Relaxed structures from a DFT study of the aqueous cleavage of the Si-Si bond of Si(OH)F2-SiH3 (a cluster model of silicon) by HF; 3 further explicit waters

They can include metastable forms and fragments. Learned potentials proposed many of the starting structures.

The products' complex (3 F, 11 H, 4 O and 2 Si atoms, singlet), relaxed in B3LYP-D4 in a continuum of water:
20
pbc="F F F"
O -1.302 1.545 -1.928
Si -0.028 1.802 -0.905
F 0.756 3.235 -0.93
F -1.014 2.345 0.353
Si -1.474 -2.099 -0.305
F 1.04 1.167 -2.03
O 0.559 0.607 0.201
O -0.194 0.356 2.615
O 2.426 -1.061 -0.209
H 0.16 -0.466 2.991
H -0.683 -1.841 -1.531
H -2.345 -3.281 -0.524
H -0.559 -2.371 0.83
H 2.181 -1.707 -0.892
H 1.327 -0.048 -0.015
H 3.24 -0.645 -0.539
H -2.317 -0.92 0.006
H 0.139 1.063 3.193
H 0.254 0.537 1.183
H -2.167 1.782 -1.563

An intermediate (3 F, 11 H, 4 O and 2 Si atoms, singlet), relaxed in B3LYP-D4 in a continuum of water:
20
pbc="F F F"
O 1.168 0.396 1.498
Si 1.222 0.479 -0.407
F 1.396 2.146 -0.16
F 0.788 -1.149 -0.319
Si 1.03 0.622 -2.762
F 2.872 0.178 -0.327
O -2.334 -1.12 0.558
O -0.555 -1.128 2.671
O -0.734 0.843 -0.299
H 0.503 -0.223 1.964
H 0.032 -0.342 -3.32
H 0.588 1.97 -3.235
H 2.304 0.341 -3.495
H -1.344 0.113 0.01
H -2.361 -1.89 -0.035
H -0.995 1.66 0.159
H 1.14 1.258 1.945
H -0.206 -2.014 2.856
H -3.262 -0.88 0.712
H -1.252 -1.257 1.987
